DFT results

## diamond cubic Si, (H_{i}–Fe_{i}) defect complex, charge +1, spin 1, about Cs symmetry, nucleus: Si with 4 Si at 2.35 to 2.38 Å and 1 Fe at 2.83 Å, 2.83 Å from the atom with the most spin, mean of 2 alike
r²SCAN on HSE06 geometries results
net spin on the atom (in its Voronoi cell): -0.010 electrons